Computed values

At the hybrid DFT (HSE06) level, Bi₄O₄TeSe [Cmmm, No. 65] (remark: doubtful: it includes the strain energy of another functional's geometry) shows a mixing enthalpy with respect to I4/mmm Bi₂O₂Se and I4/mmm Bi₂O₂Te of 8.616 meV/atom.